the dissociation of adsorbed CH₃CH₂OH into adsorbed CH₃CHOH and H on Ru(0001) with 1.9 preadsorbed Cp ligands per nm² (in-plane cell area 1.59 nm²) was studied in r²SCAN+rVV10//rev-vdW-DF2 (remark: the same calculation in rev-vdW-DF2 missed its lab check on clean surfaces' barriers), where its forward barrier E_a,fwd, referenced to the adsorbed reactant equals 0.71 eV and its transition-state energy relative to the separately adsorbed products equals 0.89 eV.
Within r²SCAN+rVV10//rev-vdW-DF2, the reaction Ti(N(CH3)2)2(Cp)* → Ti(N(CH3)2)2* + (Cp)* on Si/Ti-terminated C54-TiSi2(131) (axes a < b < c) (remark: the same calculation in rev-vdW-DF2 missed its lab check) is found to have a forward barrier E_a,fwd, referenced to the adsorbed reactant of 2.05 eV.